* Na_Ti in a-TiB<sub>2</sub>, site-averaged: PBEsol on r2SCAN geometries (remark: not checked against measurements; a learned potential made the glass; some hops end in hardly any well; sites were chosen for an easy hop of the host's atom) barrier to hop into a neighbouring Ti vacancy 0.58 eV, activation energy of the vacancy hop relative to Ti's own (barrier difference less binding) -1.36 eV
* Bi_Ti in a-Ti<sub>38</sub>B<sub>25</sub>N<sub>37</sub>, site-averaged: r²SCAN (remark: not checked against measurements; a learned potential made the glass; other atoms move most in some hops; some hops end in hardly any well; sites were chosen for an easy hop of the host's atom) barrier to hop into a neighbouring Ti vacancy 0.49 eV